Calculated properties

1. monoclinic Ba2Pt2Au2BiAsSb2 (Pm): WC (remark: doubtful: it includes the strain energy of another functional's geometry) BaPtAuBiSb–BaPtAuAsSb mixing energy (P21/m endmembers as reference) 12.36 meV atom⁻¹